{"compound": "a-Si3N4 surface bearing 4.3 NH2 groups and 4.3 NH groups per nm²", "system": "reaction Ru(tmm)(CO)3 → Ru(tmm)(CO)2* + CO (Ru(tmm)(CO)3 = tricarbonyl(trimethylenemethane)ruthenium), 1.16 nm² of surface per supercell", "method": "r²SCAN+rVV10", "remark": "its edge-sharing tetrahedra may be unusually reactive; one patch of a glass that a learned potential made; the slab has a lower form", "d(Ru–N) of the new bond in the product [angstrom]": 2.26}